GaSb (F-43m) with Ca on 3.12% of the Ga sites (5.5×10²⁰ cm⁻³), periodic array of neutral dopants, at the undoped r2SCAN+rVV10 lattice, site symmetry 3m | r²SCAN (remark: the same calculation in HSE06 missed its lab check; another form is close in energy, and other methods may prefer it) | relative change in the optical effective mass due to spin-orbit coupling for the undoped host at the same hole density in the rigid-band approximation: 27 %
aluminum-doped CdTe (F-43m) with a dopant concentration of 9.0×10²⁰ atoms/cm³ (6.25% of the cadmium replaced), periodically arranged neutral dopants, cell fixed to the undoped r2SCAN+rVV10 one | r²SCAN (remark: the same calculation in HSE06 missed its lab check) | change in the electron optical mass on including SOC (rigid bands of the undoped host filled with as many electrons): 1 %
MgZnO2 (Pmc21) with Mo on 3.12% of the Zn sites (6.6×10²⁰ cm⁻³), ordered alloy, periodic array of neutral dopants, at the undoped r2SCAN lattice, site symmetry 1 | r²SCAN (remark: the same calculation in HSE06 missed its lab check; another form is close in energy, and other methods may prefer it) | change in the electron optical mass on including SOC (rigid bands of the undoped host filled with as many electrons): 0.0 %
BP (F-43m) with S on 6.25% of the P sites (2.7×10²¹ cm⁻³), periodic array of neutral dopants, at the undoped r2SCAN lattice | r²SCAN (remark: the same calculation in HSE06 missed its lab check) | change in the electron optical mass on including SOC (rigid bands of the undoped host filled with as many electrons): 0.0 %
α-Ga2O3 (R-3c) with Ce on 3.12% of the Ga sites (1.3×10²¹ cm⁻³), periodic array of neutral dopants, at the undoped r2SCAN lattice | r²SCAN (remark: the same calculation in HSE06 missed its lab check; dopant states pin the Fermi level, so the carrier count is an estimate) | change in the electron optical mass on including SOC (rigid bands of the undoped host filled with as many electrons): 0.0 %
ZnSe (F-43m) with Al on 3.12% of the Zn sites (6.9×10²⁰ cm⁻³), periodic array of neutral dopants, at the undoped r2SCAN lattice | r²SCAN (remark: the same calculation in HSE06 missed its lab check) | change in the electron optical mass on including SOC (rigid bands of the undoped host filled with as many electrons): 0.0 %
zinc-doped GaSb (F-43m) with a dopant concentration of 2.7×10²⁰ atoms/cm³ (1.56% of the gallium replaced), periodically arranged neutral dopants, cell fixed to the undoped r2SCAN+rVV10 one | r²SCAN (remark: the same calculation in HSE06 missed its lab check) | relative change in the optical effective mass due to spin-orbit coupling for the undoped host at the same hole density in the rigid-band approximation: 24 %
MgZnO$_2$ (Pmc21) with 6.25% of the Zn sites occupied by Ce (1.3×10²¹ cm⁻³), atomically ordered alloy, neutral dopants on a regular lattice, r2SCAN cell of the dopant-free crystal | r²SCAN (remark: the same calculation in HSE06 missed its lab check; dopant states pin the Fermi level, so the carrier count is an estimate) | change in the electron optical mass on including SOC (rigid bands of the undoped host filled with as many electrons): 0.0 %
zinc-doped AlP (F-43m) with a dopant concentration of 3.8×10²⁰ atoms/cm³ (1.56% of the aluminum replaced), periodic charge-neutral doping, pristine r2SCAN lattice constants | r²SCAN (remark: the same calculation in HSE06 missed its lab check) | relative change in the optical effective mass due to spin-orbit coupling for the undoped host at the same hole density in the rigid-band approximation: 8 %
silicon-doped GaP (F-43m) with a dopant concentration of 7.7×10²⁰ atoms/cm³ (3.12% of the phosphorus replaced), periodic charge-neutral doping, pristine r2SCAN lattice constants | r²SCAN (remark: the same calculation in HSE06 missed its lab check) | relative change in the optical effective mass due to spin-orbit coupling for the undoped host at the same hole density in the rigid-band approximation: 5 %
GaP (F-43m) at 6.25% Sn occupancy of the Ga site (1.5×10²¹ Sn atoms per cm³), periodic charge-neutral doping, pristine r2SCAN lattice constants | r²SCAN (remark: the same calculation in HSE06 missed its lab check) | change in the electron optical mass on including SOC (rigid bands of the undoped host filled with as many electrons): 0.0 %
BAs (F-43m) at 6.25% Si occupancy of the As site (2.3×10²¹ Si atoms per cm³), periodic charge-neutral doping, pristine r2SCAN lattice constants | r²SCAN (remark: the same calculation in HSE06 missed its lab check) | relative change in the optical effective mass due to spin-orbit coupling for the undoped host at the same hole density in the rigid-band approximation: 6 %